Calculated properties

| Compound | System | Method | Remark | Result |
|---|---|---|---|---|
| a free-standing (010) film of 5 cation layers cut from polar orthorhombic (Pca21) HfO2 | polar axis c, bare | HSE06 on r²SCAN+rVV10 geometries | not checked against measurements; it may have no barrier to the lower form; only metastable; the k-mesh can miss a band edge | ionization energy of the surface with the higher vacuum level 8.15 eV; ionization energy (IE) on the side with the lower vacuum energy 8.08 eV; electron affinity of the surface with the higher vacuum level 3.00 eV; depth of the conduction band minimum below the lower of the two surface vacuum levels 2.93 eV; calculated band-gap energy (counting any surface states) 5.15 eV |
| free-standing Hf0.5Zr0.5O2 slab (parent phase: polar orthorhombic Pca21, orientation: (101), cation layers: 8) | [001] polar axis, layer-by-layer Hf/Zr ordering, biaxial strain ε = +3%, adsorbate-free | r²SCAN+rVV10 | the same calculation in HSE06 missed its lab check; it may have no barrier to the lower form; only metastable; the k-mesh can miss a band edge | ionization energy (IE) from the bulk VBM at the face with positive polarization charge 5.87 eV; IE from the bulk valence band edge (P⁻ face) 6.94 eV |
| M-phase (P21/c) ZrO2 (110) film with 8 layers of metal ions and vacuum on both sides | 1 added O (peroxo) per side per 39 Å² cell | HSE06 on r²SCAN+rVV10 geometries | not checked against measurements; the k-mesh can miss a band edge | mean ionization potential (IP) of the top and bottom surfaces 7.07 eV; electron affinity referenced to the mean vacuum level of the two surfaces 2.04 eV; calculated band-gap energy (counting any surface states) 5.03 eV |